Simulation summary

Mg2Zn2S3Se (P3m1)
functional: SevenNet-0 (machine-learned potential)
ΔEf: -1.05 eV atom⁻¹

BaHfO2S (P4/mmm)
functional: DFT (PBEsol)
ΔEf: -2.75 eV atom⁻¹

MgSiO3 (No. 155)
functional: DFT (r2SCAN)
remark: doubtful: it includes the strain energy of another functional's geometry
ΔEf: -2.90 eV atom⁻¹
lab value: MgSiO3 (enstatite, Pbca): formation enthalpy = -1548.9 kJ/mol (298 K)

Ga2AlN2Sb (No. 156)
functional: DFT (LDA)
ΔEf: -0.59 eV atom⁻¹

cubic perovskite YAlO3
functional: DFT (PBE)
remark: doubtful: it includes the strain energy of another functional's geometry
ΔEf: -3.16 eV atom⁻¹
lab value: YAlO3 (perovskite, Pnma): formation enthalpy = -1813.4 kJ/mol (298 K)

β-ZrSi (No. 63)
functional: DFT (r2SCAN)
ΔEf: -0.98 eV atom⁻¹
lab value: ZrSi (phase not stated): formation enthalpy = -155 kJ/mol (298 K)

Cu2NiAg (F-43m)
functional: DFT (r2SCAN)
ΔEf: 0.21 eV atom⁻¹

Cd4Se3Te (P3m1)
functional: DFT (r2SCAN)
remark: doubtful: it includes the strain energy of another functional's geometry
ΔEf: -0.68 eV atom⁻¹

In2PAs (No. 31)
functional: DFT (PBEsol)
ΔEf: -0.19 eV atom⁻¹

Y4PN3 (No. 221)
functional: DFT (LDA)
ΔEf: -1.69 eV atom⁻¹

SrLuCuS3 (No. 63)
functional: DFT (PBEsol)
ΔEf: -1.73 eV atom⁻¹

AlB5N3P3 (No. 156)
functional: rev-vdW-DF2
ΔEf: -0.02 eV atom⁻¹